MACE-MPA-0 (machine-learned potential) gives CoPd4Ni2Fe (P4mm, no. 99) an arithmetic mean of the Voigt and Reuss shear moduli of 77.66 GPa, an aggregate Young's modulus Y (VRH) of 203.2 GPa, a second-order elastic constant C11 of 286.2 GPa, a second-order elastic constant C12 of 84.11 GPa, a second-order elastic constant C13 of 151.2 GPa and a second-order elastic constant C33 of 248.0 GPa.
PET-OMAD-S (machine-learned potential) gives BaS (P63/mmc, no. 194) an arithmetic mean of the Voigt and Reuss shear moduli of 21.03 GPa, an aggregate Young's modulus Y (VRH) of 54.03 GPa, a second-order elastic constant C11 of 62.33 GPa, a second-order elastic constant C12 of 34.27 GPa, a second-order elastic constant C13 of 21.92 GPa and a second-order elastic constant C33 of 97.62 GPa.
MACE-MPA-0 (machine-learned potential) gives Mn3CoMoGe3 (P6322, no. 182) an arithmetic mean of the Voigt and Reuss shear moduli of 54.47 GPa, an aggregate Young's modulus Y (VRH) of 142.1 GPa, a second-order elastic constant C11 of 210.7 GPa, a second-order elastic constant C12 of 99.32 GPa, a second-order elastic constant C13 of 66.16 GPa and a second-order elastic constant C33 of 207.3 GPa.
MACE-MPA-0 (machine-learned potential) gives Lu4P3Bi (Pm-3m, no. 221) an arithmetic mean of the Voigt and Reuss shear moduli of 57.07 GPa, an aggregate Young's modulus Y (VRH) of 139.5 GPa, a second-order elastic constant C11 of 207.9 GPa, a second-order elastic constant C12 of 21.54 GPa, a second-order elastic constant C44 of 40.65 GPa and a Poisson's ratio (Hill) of 0.222.
PET-MAD-S 1.6 (machine-learned potential) predicts that Cu2ZnZrSSe3 (P1, no. 1) has an arithmetic mean of the Voigt and Reuss shear moduli of 16.99 GPa, an aggregate Young's modulus Y (VRH) of 47.01 GPa, a Poisson's ratio (Hill) of 0.383, a polycrystalline longitudinal elastic wave velocity vl of 4.166 km s⁻¹, an isotropic aggregate VS of 1.812 km s⁻¹ and a θD^el of 216.9 K.
PET-OMat-S (machine-learned potential) gives Sc6ZnS2 (P-62c, no. 190) an arithmetic mean of the Voigt and Reuss shear moduli of 25.24 GPa, an aggregate Young's modulus Y (VRH) of 68.08 GPa, a maximum zone-centre phonon frequency ω_max of the modelled cell of 310.7 1/cm, an energy per atom referenced to the P-62m-ordered phase with 0% unlike pairs of -29.28 meV per atom, a Poisson's ratio (Hill) of 0.349 and a polycrystalline longitudinal elastic wave velocity vl of 5.320 km s⁻¹.
MACE-MPA-0 (machine-learned potential) gives Be2Zn3SSe4 (R3m, no. 160) an arithmetic mean of the Voigt and Reuss shear moduli of 30.75 GPa, an aggregate Young's modulus Y (VRH) of 79.66 GPa, a second-order elastic constant C11 of 107.2 GPa, a second-order elastic constant C12 of 46.56 GPa, a second-order elastic constant C13 of 35.11 GPa and a second-order elastic constant C33 of 136.9 GPa.
SevenNet-0 (machine-learned potential) gives La2MnCo3As4 (P-4m2, no. 115) an arithmetic mean of the Voigt and Reuss shear moduli of 35.06 GPa, an aggregate Young's modulus Y (VRH) of 94.47 GPa, a second-order elastic constant C11 of 150.8 GPa, a second-order elastic constant C12 of 88.39 GPa, a second-order elastic constant C13 of 79.33 GPa and a second-order elastic constant C33 of 133.9 GPa.
r2SCAN+D3(BJ) gives hexagonal close-packed Ar an arithmetic mean of the Voigt and Reuss shear moduli of 1.91 GPa, an aggregate Young's modulus Y (VRH) of 4.77 GPa, an E − E_fcc of 0.00 meV per atom and a Poisson's ratio (Hill) of 0.248. In experiments on Ar (solid, Fm-3m), the shear modulus is 1 GPa (76.8 K, Hill average of single-crystal elastic constants), the Young's modulus is 2.6 GPa (76.8 K, Hill average of single-crystal elastic constants) and the Poisson's ratio is 0.25 (0 K, sonic).
vdW-DF-C09 predicts that Sr2CdO3 (I4/mmm, no. 139) has an arithmetic mean of the Voigt and Reuss shear moduli of 61.49 GPa, an aggregate Young's modulus Y (VRH) of 155.1 GPa, a second-order elastic constant C11 of 180.5 GPa, a second-order elastic constant C12 of 80.89 GPa and a second-order elastic constant C13 of 57.15 GPa.
PET-MAD-S 1.6 (machine-learned potential) gives Ta3Ge (I-4, no. 82) an arithmetic mean of the Voigt and Reuss shear moduli of 77.48 GPa, an aggregate Young's modulus Y (VRH) of 203.3 GPa, a second-order elastic constant C11 of 270.3 GPa, a second-order elastic constant C12 of 149.2 GPa, a second-order elastic constant C13 of 117.4 GPa and a second-order elastic constant C33 of 311.9 GPa.
PET-MAD-S 1.6 (machine-learned potential) predicts that Cu4Ga2N (I41/amd, no. 141) (remark: doubtful: it relaxed to a cell whose proportions differ from the given one's by over 8%) has an arithmetic mean of the Voigt and Reuss shear moduli of 32.91 GPa, an aggregate Young's modulus Y (VRH) of 90.51 GPa, a second-order elastic constant C11 of 207.7 GPa, a second-order elastic constant C12 of 101.3 GPa, a second-order elastic constant C13 of 96.89 GPa and a second-order elastic constant C33 of 125.5 GPa.